Simulation summary

corundum-type titanium sesquioxide [R-3c], +0.5% biaxial strain parallel to (10-10)
functional: DFT-PBEsol
energy relative to the unstrained cell: 0.547 meV/atom
mean in-plane stress, positive in tension: 1.716 GPa

ZnGaAlO4 [Imma], under biaxial strain of +1% in the (001) plane, other dimensions fixed
functional: DFT-PBEsol
energy relative to the unstrained cell: 2.381 meV/atom
mean in-plane stress, positive in tension: 4.097 GPa

Li5TaO5 [C2/m], [100] axis strained by +1.5%, remaining dimensions unchanged
functional: rVV10
energy relative to the unstrained cell: 0.903 meV/atom
uniaxial stress, positive in tension: 2.333 GPa

Al8BC5 [R-3m], uniaxially strained by +1.6% along [0001]
functional: PET-OMat-S (machine-learned potential)
energy relative to the unstrained cell: 2.910 meV/atom
uniaxial stress, positive in tension: 4.837 GPa

CaMg2Bi2 [P-3m1], uniaxially strained by +0.5% along [1-100]
functional: DFT-PBEsol
energy relative to the unstrained cell: 0.126 meV/atom
uniaxial stress, positive in tension: 0.293 GPa

ordered WSe1.5Te0.5 [Imm2], -3.6% biaxial strain parallel to (010)
functional: PET-OMat-S+D3(BJ) (machine-learned potential)
energy relative to the unstrained cell: 36.52 meV/atom
mean in-plane stress, positive in tension: -8.085 GPa

WTi4C5 [R-3m], -0.75% biaxial strain parallel to (0001)
functional: PET-OMat-S (machine-learned potential)
energy relative to the unstrained cell: 1.957 meV/atom
mean in-plane stress, positive in tension: -4.140 GPa

SnGe3Si2N8 [Pm], uniaxially strained by -0.8% along [010]
functional: DFT-PBEsol
energy relative to the unstrained cell: 0.968 meV/atom
uniaxial stress, positive in tension: -3.023 GPa

ordered Hf0.25Ti0.75O2 [C222], uniaxially strained by +1.5% along [100]
functional: DFT-PBEsol
energy relative to the unstrained cell: 1.276 meV/atom
uniaxial stress, positive in tension: 2.364 GPa

ScGeSbTe4 [Cmme], +1.6% biaxial strain parallel to (001)
functional: DFT (LDA)
energy relative to the unstrained cell: 3.812 meV/atom
mean in-plane stress, positive in tension: 1.175 GPa

Ga2AlAs2Sb [Cm], [001]–[010] shear strain: +0.75%
functional: DFT-PBE
energy relative to the unstrained cell: 0.144 meV/atom
shear stress: 0.243 GPa

ZrTi2MoN4 [R3m], +3.6% biaxial strain parallel to (10-10)
functional: PET-MAD-S 1.6 (machine-learned potential)
energy relative to the unstrained cell: 30.67 meV/atom
mean in-plane stress, positive in tension: 13.22 GPa

ordered Hf0.2Zr0.8N [I4/m], uniaxially strained by -1.5% along [001]
functional: PET-MAD-S 1.6 (machine-learned potential)
energy relative to the unstrained cell: 4.217 meV/atom
uniaxial stress, positive in tension: -7.625 GPa

Ge2N2O [Cmc21], +2% biaxial strain in the (100) plane, other dimensions held
functional: PET-MAD-S 1.6 (machine-learned potential)
energy relative to the unstrained cell: 6.673 meV/atom
mean in-plane stress, positive in tension: 3.963 GPa

NbW2Mo2Si10 [Fmmm], +1.6% biaxial strain in the (100) plane, other dimensions held
functional: PET-OMAD-S (machine-learned potential)
energy relative to the unstrained cell: 10.99 meV/atom
mean in-plane stress, positive in tension: 7.760 GPa

anatase-type zirconium oxide, -3% biaxial strain parallel to (110)
functional: DFT (LDA)
energy relative to the unstrained cell: 13.70 meV/atom
mean in-plane stress, positive in tension: -5.284 GPa

Ag (elemental silver) [C2/m], +2.4% biaxial strain parallel to (001)
functional: EAM (force field)
energy relative to the unstrained cell: 4.000 meV/atom
mean in-plane stress, positive in tension: 1.448 GPa

Y2Sc3N5 [C2/m], +1% biaxial strain in the (100) plane
functional: PET-MAD-S 1.6+D3(BJ) (machine-learned potential)
energy relative to the unstrained cell: 3.077 meV/atom
mean in-plane stress, positive in tension: 3.868 GPa

WS2, sheet, +4.5% uniaxial strain along a shortest lattice vector
functional: WC
energy relative to the unstrained cell: 22.92 meV/atom
uniaxial stress, positive in tension: 5.447 N/m

Hf3CN2 [P-3m1], under biaxial strain of +1.6% in the (0001) plane, other dimensions fixed
functional: PET-MAD-S 1.6 (machine-learned potential)
energy relative to the unstrained cell: 9.550 meV/atom
mean in-plane stress, positive in tension: 7.806 GPa

trigonal Te [P3121], -1.5% biaxial strain in the (10-10) plane
functional: PBE+D3(BJ)
energy relative to the unstrained cell: 3.465 meV/atom
mean in-plane stress, positive in tension: -1.070 GPa

C [Fd-3m], +2% biaxial strain in the (001) plane, other dimensions held
functional: DFT (r2SCAN)
energy relative to the unstrained cell: 16.22 meV/atom
mean in-plane stress, positive in tension: 22.67 GPa

CuPt-ordered In0.5Ga0.5As [R3m], +0.5% biaxial strain parallel to (0001)
functional: PET-OMAD-S (machine-learned potential)
energy relative to the unstrained cell: 0.445 meV/atom
mean in-plane stress, positive in tension: 0.579 GPa

alpha-sodium trioxovanadate(V), -2% biaxial strain parallel to (001)
functional: PET-MAD-S 1.6 (machine-learned potential)
energy relative to the unstrained cell: 2.058 meV/atom
mean in-plane stress, positive in tension: -1.285 GPa